Computed values

PBEsol (partly with r2SCAN force constants) + T-matrix and Boltzmann transport gives Mg substituting for Be (Mg_{Be}) in wurtzite beryllium monoxide in No. 186 (charge state -2, free-carrier scattering neglected, defect concentration 1 × 10²⁰ cm⁻³) (remark: the same calculation in r2SCAN missed its lab check on dopants that give free carriers) a mean phonon-defect scattering rate from the mass change alone (3 THz) of 0.17 ns⁻¹, a mean phonon-defect scattering rate from the mass change alone (4 THz) of 0.61 ns⁻¹, a mean phonon-defect scattering rate from the mass change alone (6 THz) of 4.8 ns⁻¹, a mean phonon-defect scattering rate from the mass change alone (8 THz) of 31 ns⁻¹, a mean phonon-defect scattering rate from the mass change alone (12 THz) of 41 ns⁻¹ and a mean phonon-defect scattering rate from the mass change alone (16 THz) of 65 ns⁻¹.

HSE06 (partly with r2SCAN force constants) + T-matrix and Boltzmann transport gives Ga substituting for Al (Ga_{Al}) in alpha-aluminum(III) oxide in No. 167 (1E20 defects/cm3 of charge -2, Ga relaxes away from the ideal site, phonon scattering by carriers not included) (remark: the same calculation in r2SCAN missed its lab check on dopants that give free carriers) a mean phonon-defect scattering rate from the mass change alone (2 THz) of 0.21 ns⁻¹, a mean phonon-defect scattering rate from the mass change alone (3 THz) of 1.4 ns⁻¹, a mean phonon-defect scattering rate from the mass change alone (4 THz) of 7.1 ns⁻¹, a mean phonon-defect scattering rate from the mass change alone (6 THz) of 130 ns⁻¹, a mean phonon-defect scattering rate from the mass change alone (8 THz) of 83 ns⁻¹ and a mean phonon-defect scattering rate from the mass change alone (12 THz) of 37 ns⁻¹.